Simulation summary

According to r²SCAN, ZrCoRu2B in #123 has a perceptual lightness L* of 76, a CIELAB a* of 0.00, a b* value of -5 and a colour coordinate C* (CIELAB) of 5. According to r²SCAN, Y2MgAu4Si3 in #115 has a perceptual lightness L* of 75, a CIELAB a* of -1, a b* value of -3 and a colour coordinate C* (CIELAB) of 3. According to r²SCAN, Ni2PdS4 in #227 has a perceptual lightness L* of 79, a CIELAB a* of -1, a b* value of 14 and a colour coordinate C* (CIELAB) of 14. According to r²SCAN, Mg2Ge in #129 has a perceptual lightness L* of 81, a CIELAB a* of -2, a b* value of -5 and a colour coordinate C* (CIELAB) of 5.